DFT results

Crystal, Case, Functional, Remark, Result
amorphous form of InGaZnO4, "O atom (bonded to 2 In, 1 Ga and 1 Zn at 1.86 to 2.35 Å), defect-free, quenched sample 7", DFT (r2SCAN), such values missed their lab check; a learned potential made the glass, ¹⁷O quadrupolar coupling constant C_Q 3.41 MHz; quadrupole asymmetry parameter η 0.64
amorphous oxide with a metal composition of In:Ga:Zn = 2:1:1, "O atom (bonded to 1 In, 2 Ga and 1 Zn at 1.87 to 2.31 Å), defect-free, quenched sample 3", HSE06 on r2SCAN geometries, "such values missed their lab check; a learned potential made the glass; the sign means little, as η is near 1", ¹⁷O quadrupolar coupling constant C_Q 3.54 MHz
amorphous In-Ga-Zn oxide (In:Ga:Zn = 3:1:2), "O atom (bonded to 3 In at 2.07 to 2.15 Å), defect-free, quenched sample 5", DFT (r2SCAN), such values missed their lab check; a learned potential made the glass, ¹⁷O quadrupolar coupling constant C_Q 5.03 MHz; quadrupole asymmetry parameter η 0.55
amorphous indium-zinc oxide (1:1 In:Zn), "O atom (bonded to 4 In at 2.14 to 2.36 Å), defect-free, quenched sample 1", r2SCAN with semicore states, such values missed their lab check; a learned potential made the glass, ¹⁷O quadrupolar coupling constant C_Q 2.76 MHz
amorphous oxide with a metal composition of In:Ga:Zn = 2:2:1, "O atom (bonded to 2 In and 1 Ga at 1.81 to 2.13 Å) (the higher in coupling of 2 such), defect-free, quenched sample 3", HSE06 on r2SCAN geometries, such values missed their lab check; a learned potential made the glass, ¹⁷O quadrupolar coupling constant C_Q 5.96 MHz
amorphous oxide with a metal composition of In:Ga:Zn = 2:3:1, "O atom (of a hydroxyl; neighbours Ga at 2.05 Å (which has 5 O), Ga at 2.09 Å (6 O), In at 2.38 Å (5 O); H at 0.969 Å; 0.97 Å from the defect) at interstitial H (charge -1; as a hydroxyl; nearest metals Ga at 2.3 Å, Ga at 2.4 Å, Ga at 2.5 Å, In at 2.5 Å and In at 2.8 Å)", HSE06 on r2SCAN geometries, "such values missed their lab check; a learned potential made the glass; it may ionize in a larger cell; metals trap two of the electrons, and in HSE06 such forms are almost never as stable as charge +1", ¹⁷O quadrupolar coupling constant C_Q -5.25 MHz; quadrupole asymmetry parameter η 0.16